Relaxed structures from a DFT study of an adlayer of tmeda on Al-terminated Ni2Al3(10-11)

They can include metastable forms and reference structures, such as a clean host or a free molecule. Learned potentials proposed many of the starting structures, and made any amorphous part.

A slab (Al60C24H64N8Ni30), relaxed in rev-vdW-DF2 with the first 50 atoms held:
186
Lattice="11.7163 0 0 -5.5533 10.3166 0 0 0 30" pbc="T T F"
Al 5.361 1.13 6
Al 1.908 3.193 6
Al -1.546 5.256 6
Al 6.716 7.32 6
Al 3.262 9.383 6
Al 2.685 0.572 6.107
Al 8.154 1.882 6.054
Al -0.769 2.635 6.107
Al 4.7 3.946 6.054
Al 7.493 4.698 6.107
Al 1.246 6.009 6.054
Al 4.039 6.762 6.107
Al -2.208 8.072 6.054
Al 0.585 8.825 6.107
Al 6.055 10.136 6.054
Ni 9.837 0.777 7.418
Ni 6.383 2.841 7.418
Ni 2.929 4.904 7.418
Ni -0.524 6.967 7.418
Ni -3.978 9.031 7.418
Ni 7.162 0.221 7.528
Ni 3.708 2.284 7.528
Ni 0.254 4.348 7.528
Ni -3.2 6.411 7.528
Ni 5.063 8.474 7.528
Al 2.598 0.427 8.839
Al -0.856 2.49 8.839
Al 7.407 4.553 8.839
Al 3.953 6.617 8.839
Al 0.499 8.68 8.839
Al 5.391 1.179 8.892
Al 8.184 1.932 8.946
Al 1.937 3.243 8.892
Al 4.73 3.995 8.946
Al -1.517 5.306 8.892
Al 1.276 6.059 8.946
Al 6.746 7.369 8.892
Al -2.178 8.122 8.946
Al 3.292 9.433 8.892
Al 6.085 10.185 8.946
Ni 7.074 0.074 10.257
Ni 3.62 2.138 10.257
Ni 0.166 4.201 10.257
Ni -3.287 6.264 10.257
Ni 4.975 8.328 10.257
Ni 0.945 1.582 10.366
Ni 9.207 3.645 10.366
Ni 5.753 5.708 10.366
Ni 2.299 7.771 10.366
Ni -1.155 9.835 10.366
Al 8.101 1.81 11.631
Al 4.671 3.87 11.604
Al 1.214 5.932 11.625
Al 5.995 10.06 11.646
Al 2.587 0.421 11.683
Al -0.837 2.532 11.75
Al 1.984 3.285 11.733
Al -1.471 5.363 11.724
Al 3.985 6.661 11.743
Al 6.771 7.427 11.744
Al -2.272 7.977 11.684
Al 0.502 8.675 11.684
Al 5.402 1.203 11.786
Al 7.446 4.611 11.771
Al 3.298 9.483 11.772
Ni 0.788 1.396 13.248
Ni 6.419 2.9 13.226
Ni 2.963 5.004 13.242
Ni 5.615 5.494 13.229
Ni 2.214 7.546 13.234
Ni -1.265 9.644 13.21
Ni 9.895 0.852 13.266
Ni 9.095 3.427 13.252
Ni -0.519 7.093 13.279
Ni -3.889 9.098 13.279
Al 4.458 3.567 14.299
Al 0.98 5.684 14.332
Al 2.757 0.731 14.362
Al 7.955 1.54 14.378
Al 1.824 3.216 14.386
Al -1.692 5.314 14.365
Al 6.796 7.224 14.402
Al 0.696 8.941 14.371
Al 5.898 9.782 14.393
Al 5.359 1.102 14.516
Al 3.305 9.316 14.46
Al -0.801 2.646 14.637
Al 7.453 4.638 14.576
Al 4.073 6.736 14.623
Al -2.304 7.943 14.67
H 1.922 5.833 16.53
H 3.877 4.29 16.835
H 5.505 5.041 16.803
H -0.362 9.265 16.808
H -2.51 10.303 16.807
H 9.122 1.35 16.852
N -0.809 2.46 16.943
N 3.901 6.407 16.895
N -2.194 8.221 16.93
H 10.579 0.391 17.044
H 1.015 1.386 16.981
H 1.181 3.155 17.002
H -0.762 4.551 17.035
H -0.224 7.486 17.011
H -3.995 9.31 16.985
H 7.956 6.843 17.122
H 2.127 7.494 17.113
H 9.325 3.839 17.2
C 4.497 5.103 17.247
H 5.698 7.462 17.215
H -2.146 6.168 17.326
C 2.463 6.457 17.272
C -0.779 8.384 17.323
H 4.225 8.448 17.329
C -2.951 9.428 17.315
C 10.081 1.308 17.401
C 0.592 2.311 17.397
C -1.335 3.725 17.488
C -2.781 7.023 17.595
C 4.663 7.472 17.588
H 5.886 1.288 17.782
H 3.622 2.048 17.93
H 7.459 4.933 18.284
H 4.576 4.984 18.342
H -0.669 8.549 18.408
H -2.896 9.609 18.402
H 0.633 2.295 18.497
H -1.233 3.777 18.586
H 0.918 5.903 18.634
C 2.038 5.898 18.63
H 2.329 4.837 18.693
H 4.64 7.31 18.678
H 6.225 9.871 18.698
C 5.938 1.206 18.882
C 9.73 1.226 18.89
H 9.017 0.371 18.993
C 3.651 1.96 19.029
H 6.605 0.364 19.123
C -2.897 7.108 19.124
H 2.28 8.52 19.059
H 9.165 2.125 19.182
H 6.39 2.139 19.28
N 4.607 0.939 19.407
H 2.644 1.68 19.382
H 3.894 2.966 19.441
C 7.515 5.09 19.373
H -3.785 7.719 19.415
H -2.012 7.611 19.547
H 6.607 5.658 19.689
N -2.971 5.782 19.734
C 5.924 10.09 19.731
N 10.854 1.084 19.816
N 2.562 6.57 19.818
H 7.479 4.105 19.862
C 2.046 7.923 19.953
H 0.939 7.938 20.096
H 5.242 9.275 20.071
H -4.889 10.064 20.361
C 4.537 0.551 20.807
H 2.512 8.414 20.822
H 2.688 4.782 20.911
C 2.26 5.791 21.009
H -0.202 10.149 21
H -1.963 10.31 20.965
C 10.468 1.383 21.182
H 10.054 2.401 21.238
H 1.162 5.684 21.179
C -2.841 5.877 21.178
H -1.887 6.359 21.439
H 9.706 0.672 21.581
H 7.138 0.978 21.598
H 8.865 4.868 21.619
H 8.049 6.465 21.648
H 3.665 2.315 21.694
H -0.365 1.331 21.837
C 4.541 1.668 21.863
N 5.724 2.522 21.859
H 2.699 6.274 21.895
C 6.916 1.807 22.283
H 7.777 2.491 22.273
H 4.647 4.269 22.305
H 6.397 4.361 22.619
C 5.515 3.707 22.677
H 4.389 1.192 22.867
H 6.818 1.392 23.314
H 5.337 3.46 23.75

A slab (Al60C24H64N8Ni30), relaxed in rev-vdW-DF2 with the first 50 atoms held:
186
Lattice="11.7163 0 0 -5.5533 10.3166 0 0 0 30" pbc="T T F"
Al 5.361 1.13 6
Al 1.908 3.193 6
Al -1.546 5.256 6
Al 6.716 7.32 6
Al 3.262 9.383 6
Al 2.685 0.572 6.107
Al 8.154 1.882 6.054
Al -0.769 2.635 6.107
Al 4.7 3.946 6.054
Al 7.493 4.698 6.107
Al 1.246 6.009 6.054
Al 4.039 6.762 6.107
Al -2.208 8.072 6.054
Al 0.585 8.825 6.107
Al 6.055 10.136 6.054
Ni 9.837 0.777 7.418
Ni 6.383 2.841 7.418
Ni 2.929 4.904 7.418
Ni -0.524 6.967 7.418
Ni -3.978 9.031 7.418
Ni 7.162 0.221 7.528
Ni 3.708 2.284 7.528
Ni 0.254 4.348 7.528
Ni -3.2 6.411 7.528
Ni 5.063 8.474 7.528
Al 2.598 0.427 8.839
Al -0.856 2.49 8.839
Al 7.407 4.553 8.839
Al 3.953 6.617 8.839
Al 0.499 8.68 8.839
Al 5.391 1.179 8.892
Al 8.184 1.932 8.946
Al 1.937 3.243 8.892
Al 4.73 3.995 8.946
Al -1.517 5.306 8.892
Al 1.276 6.059 8.946
Al 6.746 7.369 8.892
Al -2.178 8.122 8.946
Al 3.292 9.433 8.892
Al 6.085 10.185 8.946
Ni 7.074 0.074 10.257
Ni 3.62 2.138 10.257
Ni 0.166 4.201 10.257
Ni -3.287 6.264 10.257
Ni 4.975 8.328 10.257
Ni 0.945 1.582 10.366
Ni 9.207 3.645 10.366
Ni 5.753 5.708 10.366
Ni 2.299 7.771 10.366
Ni -1.155 9.835 10.366
Al 4.657 3.874 11.636
Al 1.201 5.926 11.617
Al -2.265 7.991 11.63
Al 6.022 10.06 11.625
Al 2.614 0.433 11.72
Al 8.092 1.778 11.682
Al -0.833 2.507 11.714
Al 7.408 4.574 11.714
Al -1.493 5.349 11.732
Al 3.946 6.626 11.701
Al 3.345 9.472 11.743
Al 5.402 1.238 11.755
Al 1.954 3.272 11.81
Al 6.76 7.392 11.83
Al 0.531 8.738 11.755
Ni 9.11 3.479 13.145
Ni 0.858 1.377 13.223
Ni 5.615 5.549 13.236
Ni -0.487 7.024 13.219
Ni 2.122 7.591 13.217
Ni -1.235 9.604 13.217
Ni 9.836 0.907 13.278
Ni 6.497 2.884 13.303
Ni 3.014 4.967 13.279
Ni -3.965 9.118 13.308
Al 1.058 5.637 14.321
Al 5.743 9.783 14.314
Al 2.837 0.655 14.432
Al 5.606 0.946 14.392
Al -0.679 2.729 14.444
Al 4.552 3.543 14.354
Al 7.524 4.795 14.431
Al -1.576 5.23 14.396
Al 4.051 6.979 14.389
Al -2.415 7.751 14.351
Al 2.967 9.531 14.368
Al 1.94 3.137 14.575
Al 8.19 1.908 14.729
Al 6.668 7.309 14.659
Al 0.459 8.62 14.727
H -2.037 3.809 16.8
H 0.327 6.055 16.846
H 9.177 0.148 16.927
H 2.275 7.416 16.917
N 8.445 2.119 16.999
H -1.285 6.766 16.965
H 6.543 9.422 16.978
H 6.793 0.842 17.114
H 10.423 1.394 17.093
H 5.928 5.329 17.056
H 8.241 6.184 17.097
H 4.579 6.48 17.148
N 0.313 8.156 17.058
H -0.432 10.134 17.094
H 2.383 0.792 17.246
H 4.274 2.235 17.169
H 6.403 2.567 17.216
N 6.5 7.343 17.159
H 8.016 4.141 17.29
C 9.417 1.097 17.429
C -0.262 6.829 17.36
H -3.222 7.912 17.399
H 4.965 8.736 17.369
H 2.172 9.12 17.39
C 7.112 1.797 17.548
C 8.867 3.467 17.471
C 5.586 6.259 17.543
C 1.71 8.136 17.532
N 2.347 2.842 17.635
H 4.114 3.962 17.568
C 7.848 7.055 17.641
C 6.036 8.669 17.614
H 0.79 1.448 17.696
H 0.564 3.905 17.702
H -1.551 8.916 17.651
C -0.498 9.225 17.718
C 3.779 2.951 17.847
C 1.868 1.506 17.915
H 2.02 4.861 17.984
C 1.538 3.9 18.23
H -0.245 6.638 18.449
H 9.394 0.965 18.526
H 7.145 1.748 18.648
H 5.545 6.132 18.64
H 1.75 7.838 18.594
H 7.866 6.863 18.732
H 4.083 2.745 18.895
C 9.403 3.583 18.898
H 2.044 1.189 18.969
H -1.392 2.985 18.981
H -1.992 4.649 19.026
C 6.325 9.062 19.068
C -0.118 9.61 19.148
H 6.804 4.128 19.213
H 3.819 8.138 19.178
H -4.304 9.053 19.236
H 0.913 9.99 19.157
H 6.008 10.128 19.188
H 4.788 0.161 19.433
H 3.382 5.397 19.599
H -2.08 7.839 19.564
C 1.242 3.798 19.731
H 0.709 2.851 19.924
N 8.517 3.168 19.984
H 0.529 4.619 20.001
C 7.379 4.06 20.146
N 5.707 8.232 20.102
C 4.268 8.426 20.137
N -0.189 8.548 20.153
H 3.994 9.489 20.343
H 7.687 5.093 20.434
C -1.558 8.18 20.467
N 2.412 3.818 20.606
C 3.058 5.118 20.611
H 6.709 3.67 20.928
H 3.824 7.8 20.924
H -2.13 9.035 20.9
H 2.377 5.92 20.987
H 10.067 2.308 21.113
H 1.567 9.182 21.121
C 9.254 3.041 21.231
H -1.566 7.354 21.195
H 3.952 5.092 21.253
H -4.348 8.315 21.388
C 6.288 8.518 21.404
C 0.521 8.943 21.361
H -2.01 4.006 21.562
H 6.14 9.582 21.712
H 0.066 9.837 21.849
H 1.615 2.407 21.941
H 8.582 2.689 22.027
C 2.055 3.416 21.956
H 0.51 8.116 22.087
H 5.824 7.877 22.167
H 1.317 4.109 22.427
H 2.953 3.393 22.59

A slab (Al60C24H64N8Ni30), relaxed in rev-vdW-DF2 with the first 50 atoms held:
186
Lattice="11.7163 0 0 -5.5533 10.3166 0 0 0 30" pbc="T T F"
Al 5.361 1.13 6
Al 1.908 3.193 6
Al -1.546 5.256 6
Al 6.716 7.32 6
Al 3.262 9.383 6
Al 2.685 0.572 6.107
Al 8.154 1.882 6.054
Al -0.769 2.635 6.107
Al 4.7 3.946 6.054
Al 7.493 4.698 6.107
Al 1.246 6.009 6.054
Al 4.039 6.762 6.107
Al -2.208 8.072 6.054
Al 0.585 8.825 6.107
Al 6.055 10.136 6.054
Ni 9.837 0.777 7.418
Ni 6.383 2.841 7.418
Ni 2.929 4.904 7.418
Ni -0.524 6.967 7.418
Ni -3.978 9.031 7.418
Ni 7.162 0.221 7.528
Ni 3.708 2.284 7.528
Ni 0.254 4.348 7.528
Ni -3.2 6.411 7.528
Ni 5.063 8.474 7.528
Al 2.598 0.427 8.839
Al -0.856 2.49 8.839
Al 7.407 4.553 8.839
Al 3.953 6.617 8.839
Al 0.499 8.68 8.839
Al 5.391 1.179 8.892
Al 8.184 1.932 8.946
Al 1.937 3.243 8.892
Al 4.73 3.995 8.946
Al -1.517 5.306 8.892
Al 1.276 6.059 8.946
Al 6.746 7.369 8.892
Al -2.178 8.122 8.946
Al 3.292 9.433 8.892
Al 6.085 10.185 8.946
Ni 7.074 0.074 10.257
Ni 3.62 2.138 10.257
Ni 0.166 4.201 10.257
Ni -3.287 6.264 10.257
Ni 4.975 8.328 10.257
Ni 0.945 1.582 10.366
Ni 9.207 3.645 10.366
Ni 5.753 5.708 10.366
Ni 2.299 7.771 10.366
Ni -1.155 9.835 10.366
Al 8.102 1.81 11.632
Al 4.671 3.87 11.604
Al 1.214 5.932 11.625
Al 5.994 10.06 11.646
Al 2.587 0.421 11.683
Al -0.836 2.532 11.75
Al 1.984 3.285 11.734
Al -1.47 5.364 11.724
Al 3.986 6.661 11.743
Al 6.771 7.428 11.743
Al -2.272 7.977 11.683
Al 0.502 8.675 11.684
Al 5.403 1.204 11.783
Al 7.446 4.612 11.771
Al 3.298 9.482 11.774
Ni 0.787 1.397 13.249
Ni 6.419 2.901 13.226
Ni 2.964 5.004 13.242
Ni 5.615 5.495 13.23
Ni 2.214 7.546 13.235
Ni -1.265 9.644 13.209
Ni 9.895 0.852 13.266
Ni 9.095 3.428 13.252
Ni -0.519 7.093 13.279
Ni -3.889 9.099 13.279
Al 4.458 3.568 14.3
Al 0.979 5.684 14.332
Al 2.757 0.732 14.361
Al 7.956 1.542 14.38
Al 1.824 3.217 14.386
Al -1.692 5.315 14.364
Al 6.797 7.224 14.402
Al 0.696 8.942 14.369
Al 5.898 9.782 14.394
Al 5.36 1.102 14.51
Al 3.305 9.317 14.463
Al -0.803 2.646 14.637
Al 7.452 4.637 14.578
Al 4.074 6.736 14.624
Al -2.304 7.944 14.669
H 1.927 5.823 16.532
H 3.886 4.289 16.838
H 5.511 5.045 16.81
H -0.364 9.277 16.8
H -2.514 10.308 16.8
H 9.117 1.361 16.874
N -0.81 2.465 16.947
N 3.903 6.406 16.897
N -2.192 8.228 16.927
H 1.013 1.392 16.985
H 1.179 3.161 16.994
H -0.764 4.557 17.029
H -0.22 7.499 17.01
H -3.997 9.313 16.98
H 10.573 0.397 17.052
H 7.963 6.845 17.124
H 2.125 7.489 17.104
H 9.324 3.845 17.202
H 5.697 7.467 17.216
C 4.503 5.104 17.251
H -2.136 6.176 17.331
C 2.464 6.454 17.271
C -0.777 8.396 17.318
H 4.222 8.449 17.329
C -2.953 9.433 17.31
C 10.081 1.316 17.414
C 0.592 2.319 17.397
C -1.335 3.733 17.487
C -2.774 7.03 17.596
C 4.661 7.474 17.59
H 5.826 1.369 17.698
H 3.554 2.069 17.932
H 7.473 4.939 18.298
H 4.58 4.986 18.347
H -0.668 8.566 18.402
H -2.897 9.616 18.395
H 0.638 2.309 18.497
H -1.23 3.792 18.585
H 0.919 5.903 18.634
C 2.039 5.904 18.632
H 2.336 4.845 18.705
H 4.638 7.313 18.68
H 6.212 9.847 18.691
C 5.917 1.275 18.795
C 9.747 1.234 18.907
H 6.614 0.447 19
H 9.025 0.388 19.018
C 3.617 1.965 19.029
H 2.258 8.53 19.042
C -2.889 7.121 19.124
H 9.196 2.14 19.208
H 6.359 2.214 19.189
N 4.612 0.967 19.361
H 2.63 1.652 19.407
H 3.845 2.972 19.449
C 7.531 5.1 19.386
H -3.781 7.729 19.414
H -2.007 7.631 19.545
H 6.622 5.666 19.702
N -2.956 5.798 19.742
C 5.929 10.073 19.728
N 10.881 1.076 19.818
N 2.557 6.589 19.816
H 7.5 4.116 19.878
C 2.031 7.939 19.941
H 0.924 7.945 20.085
H 5.24 9.269 20.079
H -4.875 10.035 20.345
C 4.597 0.556 20.756
H 2.494 8.44 20.806
H 2.698 4.81 20.923
H -0.114 10.179 20.914
H -1.879 10.282 20.934
C 2.262 5.817 21.013
C 10.522 1.386 21.189
H 10.129 2.412 21.25
H 1.164 5.702 21.184
C -2.824 5.902 21.185
H 7.206 1.08 21.433
H -1.872 6.391 21.441
H 9.754 0.691 21.604
H 8.889 4.896 21.631
H 3.691 2.271 21.704
H 8.064 6.487 21.653
H -0.301 1.319 21.829
C 4.597 1.656 21.83
N 5.744 2.557 21.795
H 2.696 6.311 21.895
C 6.981 1.882 22.148
H 7.813 2.6 22.119
H 4.618 4.245 22.334
H 6.376 4.406 22.567
C 5.526 3.713 22.651
H 4.502 1.16 22.829
H 6.946 1.438 23.172
H 5.41 3.434 23.725

A slab (Al60C24H64N8Ni30), relaxed in rev-vdW-DF2 with the first 50 atoms held:
186
Lattice="11.7163 0 0 -5.5533 10.3166 0 0 0 30" pbc="T T F"
Al 5.361 1.13 6
Al 1.908 3.193 6
Al -1.546 5.256 6
Al 6.716 7.32 6
Al 3.262 9.383 6
Al 2.685 0.572 6.107
Al 8.154 1.882 6.054
Al -0.769 2.635 6.107
Al 4.7 3.946 6.054
Al 7.493 4.698 6.107
Al 1.246 6.009 6.054
Al 4.039 6.762 6.107
Al -2.208 8.072 6.054
Al 0.585 8.825 6.107
Al 6.055 10.136 6.054
Ni 9.837 0.777 7.418
Ni 6.383 2.841 7.418
Ni 2.929 4.904 7.418
Ni -0.524 6.967 7.418
Ni -3.978 9.031 7.418
Ni 7.162 0.221 7.528
Ni 3.708 2.284 7.528
Ni 0.254 4.348 7.528
Ni -3.2 6.411 7.528
Ni 5.063 8.474 7.528
Al 2.598 0.427 8.839
Al -0.856 2.49 8.839
Al 7.407 4.553 8.839
Al 3.953 6.617 8.839
Al 0.499 8.68 8.839
Al 5.391 1.179 8.892
Al 8.184 1.932 8.946
Al 1.937 3.243 8.892
Al 4.73 3.995 8.946
Al -1.517 5.306 8.892
Al 1.276 6.059 8.946
Al 6.746 7.369 8.892
Al -2.178 8.122 8.946
Al 3.292 9.433 8.892
Al 6.085 10.185 8.946
Ni 7.074 0.074 10.257
Ni 3.62 2.138 10.257
Ni 0.166 4.201 10.257
Ni -3.287 6.264 10.257
Ni 4.975 8.328 10.257
Ni 0.945 1.582 10.366
Ni 9.207 3.645 10.366
Ni 5.753 5.708 10.366
Ni 2.299 7.771 10.366
Ni -1.155 9.835 10.366
Al 8.105 1.815 11.604
Al 4.657 3.873 11.608
Al 1.217 5.927 11.622
Al 5.994 10.065 11.64
Al 2.585 0.418 11.682
Al -0.833 2.535 11.745
Al -1.474 5.361 11.728
Al 3.983 6.658 11.75
Al 6.777 7.436 11.727
Al -2.262 7.975 11.685
Al 0.512 8.69 11.711
Al 5.405 1.209 11.774
Al 1.973 3.264 11.788
Al 7.442 4.615 11.766
Al 3.299 9.479 11.774
Ni 0.784 1.401 13.236
Ni 6.418 2.907 13.224
Ni 9.09 3.423 13.224
Ni 5.61 5.491 13.233
Ni 2.207 7.546 13.238
Ni -1.266 9.648 13.212
Ni 9.902 0.847 13.255
Ni 2.961 4.993 13.257
Ni -0.517 7.086 13.275
Ni -3.881 9.099 13.298
Al 7.943 1.507 14.301
Al 4.45 3.552 14.307
Al 0.98 5.677 14.325
Al 2.748 0.743 14.359
Al -1.695 5.303 14.37
Al 6.795 7.224 14.367
Al 0.678 8.917 14.434
Al 5.887 9.77 14.375
Al 5.369 1.093 14.486
Al 1.81 3.203 14.496
Al 3.296 9.312 14.469
Al -0.823 2.647 14.629
Al 7.465 4.641 14.56
Al 4.061 6.732 14.626
Al -2.282 7.941 14.675
H 1.974 5.736 16.581
H 0.87 1.527 16.722
H 8.607 2.759 16.82
H 5.679 5.248 16.773
H -1.389 10.131 16.799
H 9.085 1.031 16.856
N -1.026 2.418 16.887
H 4.148 4.321 16.854
N 3.933 6.428 16.903
N -2.13 8.159 16.922
H -0.026 8.193 16.919
H -3.167 9.995 16.936
H 11.262 0.409 17.103
H -1.466 4.464 17.074
H -3.318 6.429 17.062
H -0.748 6.565 17.095
H 5.589 7.71 17.103
H 0.265 4.059 17.204
C 4.683 5.202 17.245
H -4.176 7.964 17.191
C -0.035 1.401 17.349
C 9.309 2.03 17.262
C 2.513 6.333 17.345
H 2.096 7.351 17.303
C -2.208 9.587 17.292
C -0.838 7.617 17.394
H 4.02 8.489 17.35
C -0.748 3.741 17.488
C -3.279 7.426 17.532
C 4.599 7.576 17.559
H 5.055 2.078 17.694
H 6.443 0.19 18.036
H 7.843 4.826 18.253
H 4.798 5.111 18.339
H 9.19 2.029 18.357
H -2.11 9.746 18.38
H -0.745 7.703 18.491
H -0.864 3.711 18.585
H 2.504 4.567 18.577
H 4.69 7.4 18.644
C 2.224 5.63 18.675
C 0.439 1.475 18.8
C 4.972 2.241 18.782
H 1.114 5.645 18.807
H 1.208 0.672 18.924
H 4.506 10.125 18.911
H 0.973 2.428 18.953
H 3.965 2.645 18.988
C 6.392 0.322 19.132
H 5.723 3.015 19.062
C -3.273 7.304 19.059
C 8.09 4.935 19.321
H 7.398 7.42 19.436
H 2.523 8.175 19.409
H 7.294 0.879 19.461
N 5.143 0.983 19.477
N -2.701 6.04 19.528
H -2.699 8.13 19.511
H 0.857 9.642 19.597
H 8.543 3.993 19.663
N -0.59 1.374 19.833
C 10.521 0.052 19.877
H 7.133 5.087 19.878
N 2.895 6.154 19.864
H 5.71 9.57 20.117
C 2.393 7.464 20.236
H 1.308 7.439 20.501
H 9.729 0.033 20.64
H 3.197 4.247 20.697
C 4.812 1.02 20.891
C -2.302 6.122 20.923
H 3.738 1.279 20.978
C 2.768 5.222 20.974
C -0.045 1.736 21.131
H 0.346 2.765 21.099
H -1.558 6.924 21.054
H 2.951 7.846 21.105
H -1.845 5.17 21.235
H 1.705 5.061 21.276
H -0.641 10.312 21.29
H 5.43 3.033 21.387
H 0.785 1.061 21.451
H -3.159 6.332 21.607
C 5.561 2.016 21.794
H 3.315 5.606 21.849
H -0.835 1.688 21.895
N 6.997 1.787 21.934
H 1.361 9.997 22.04
H 7.419 3.838 22.089
C 7.297 0.536 22.611
C 7.625 2.903 22.626
H 8.387 0.419 22.703
H 8.716 2.757 22.66
H 5.056 2.01 22.795
H 6.859 0.493 23.637
H 7.259 3.016 23.674

A slab (Al60C24H64N8Ni30), relaxed in rev-vdW-DF2 with the first 50 atoms held:
186
Lattice="11.7163 0 0 -5.5533 10.3166 0 0 0 30" pbc="T T F"
Al 5.361 1.13 6
Al 1.908 3.193 6
Al -1.546 5.256 6
Al 6.716 7.32 6
Al 3.262 9.383 6
Al 2.685 0.572 6.107
Al 8.154 1.882 6.054
Al -0.769 2.635 6.107
Al 4.7 3.946 6.054
Al 7.493 4.698 6.107
Al 1.246 6.009 6.054
Al 4.039 6.762 6.107
Al -2.208 8.072 6.054
Al 0.585 8.825 6.107
Al 6.055 10.136 6.054
Ni 9.837 0.777 7.418
Ni 6.383 2.841 7.418
Ni 2.929 4.904 7.418
Ni -0.524 6.967 7.418
Ni -3.978 9.031 7.418
Ni 7.162 0.221 7.528
Ni 3.708 2.284 7.528
Ni 0.254 4.348 7.528
Ni -3.2 6.411 7.528
Ni 5.063 8.474 7.528
Al 2.598 0.427 8.839
Al -0.856 2.49 8.839
Al 7.407 4.553 8.839
Al 3.953 6.617 8.839
Al 0.499 8.68 8.839
Al 5.391 1.179 8.892
Al 8.184 1.932 8.946
Al 1.937 3.243 8.892
Al 4.73 3.995 8.946
Al -1.517 5.306 8.892
Al 1.276 6.059 8.946
Al 6.746 7.369 8.892
Al -2.178 8.122 8.946
Al 3.292 9.433 8.892
Al 6.085 10.185 8.946
Ni 7.074 0.074 10.257
Ni 3.62 2.138 10.257
Ni 0.166 4.201 10.257
Ni -3.287 6.264 10.257
Ni 4.975 8.328 10.257
Ni 0.945 1.582 10.366
Ni 9.207 3.645 10.366
Ni 5.753 5.708 10.366
Ni 2.299 7.771 10.366
Ni -1.155 9.835 10.366
Al 8.101 1.819 11.612
Al 4.658 3.87 11.616
Al 1.217 5.929 11.615
Al 6 10.062 11.643
Al 2.588 0.42 11.683
Al -0.835 2.536 11.745
Al -1.474 5.36 11.73
Al 3.983 6.657 11.745
Al 6.774 7.429 11.74
Al -2.265 7.973 11.685
Al 0.508 8.687 11.705
Al 3.305 9.49 11.749
Al 5.404 1.206 11.776
Al 1.975 3.268 11.78
Al 7.445 4.616 11.774
Ni 0.789 1.403 13.233
Ni 6.417 2.906 13.228
Ni 9.089 3.423 13.239
Ni 5.615 5.496 13.233
Ni 2.203 7.543 13.228
Ni -1.273 9.644 13.214
Ni 9.904 0.858 13.257
Ni 2.967 4.993 13.252
Ni -0.52 7.085 13.278
Ni -3.884 9.096 13.295
Al 7.945 1.517 14.322
Al 4.471 3.583 14.339
Al 0.972 5.655 14.305
Al 2.742 0.725 14.365
Al -1.699 5.303 14.373
Al 6.782 7.231 14.396
Al 0.674 8.928 14.412
Al 3.294 9.322 14.412
Al 5.891 9.781 14.382
Al 5.357 1.1 14.489
Al 1.84 3.197 14.481
Al -0.795 2.666 14.626
Al 7.455 4.641 14.584
Al 4.065 6.74 14.613
Al -2.302 7.921 14.679
H 1.88 7.339 16.628
H 1.023 1.694 16.738
H 1.961 5.55 16.739
H 5.48 5.26 16.811
H -1.568 10.137 16.819
H 9.262 0.985 16.884
N -0.925 2.446 16.914
H 8.691 2.681 16.927
N 3.814 6.556 16.852
N -2.157 8.113 16.947
H -0.07 8.308 16.866
H 3.855 8.65 17.036
H -3.333 9.857 16.968
H -0.214 0.477 17.087
H -1.456 4.473 17.09
H 3.914 4.467 17.057
H -3.184 6.285 17.143
C 2.363 6.494 17.142
H -0.658 6.628 17.073
H 0.293 4.147 17.207
C 9.447 1.979 17.319
H 7.539 7.733 17.292
H 5.423 7.862 17.294
C -2.341 9.531 17.315
C 0.13 1.491 17.361
C 4.519 5.34 17.358
C -0.813 7.672 17.373
C -0.702 3.784 17.5
C 4.346 7.776 17.493
C -3.217 7.288 17.602
H 1.531 9.908 17.627
H 5.6 1.455 17.724
H 2.177 6.548 18.226
H 9.367 1.932 18.418
H -2.245 9.689 18.404
H 7.983 4.696 18.5
H -0.676 7.782 18.462
H -0.803 3.762 18.598
H 4.142 7.757 18.577
C 1.572 9.867 18.73
C 5.624 1.438 18.828
C 0.61 1.563 18.809
H 2.534 4.094 18.778
C 4.855 5.315 18.85
H 4.917 9.942 18.845
H 1.506 0.898 18.872
H 8.032 0.108 19.05
H 0.977 2.578 19.013
H 1.695 8.814 19.036
H 5.375 4.349 19.052
H 5.593 6.103 19.064
C -3.125 7.188 19.132
H 4.635 1.76 19.194
H 6.377 2.177 19.175
N 5.893 0.081 19.282
C 8.388 4.817 19.518
H -2.582 8.056 19.54
N -2.446 5.973 19.585
H 7.565 7.249 19.569
H 8.942 3.902 19.774
C 2.83 4.379 19.798
N 3.725 5.522 19.755
C 5.424 10.141 19.797
N -0.34 1.221 19.872
H 6.296 9.448 19.879
H 7.53 4.908 20.224
H 3.295 3.488 20.279
H 1.918 4.639 20.359
H 4.722 9.906 20.612
C 0.192 10.17 20.711
C -1.903 6.12 20.924
H 0.12 9.075 20.871
H 4.776 0.279 21.025
H 4.768 6.824 21.031
H -1.193 6.961 20.954
C 4.162 5.906 21.086
C 0.263 1.509 21.166
H 0.492 2.583 21.243
H -1.366 5.201 21.208
H 1.211 0.942 21.326
H 2.276 10.271 21.252
H 9.082 1.839 21.526
C 6.872 0.346 21.634
H 4.773 5.12 21.586
N 6.995 1.797 21.734
H 3.285 6.108 21.72
H -2.692 6.304 21.694
H -0.432 1.243 21.975
H 4.953 2.154 22.12
C 8.307 2.182 22.227
H 8.372 3.278 22.297
C 5.94 2.374 22.549
H 6.056 3.467 22.585
H 1.175 10.203 22.645
H 8.528 1.761 23.237
H 5.957 1.988 23.597
